Within r2SCAN+rVV10, RbInSnCl4 in I4mm is found to have a nearest neighbours (Sn–Cl) of 2.63 Å, a nearest neighbours (In–Cl) of 2.68 Å and a nearest neighbours (Rb–Cl) of 3.19 Å. Within r2SCAN, BaCa3Ga2 in Cmmm is found to have a computed band gap of 0.00 eV.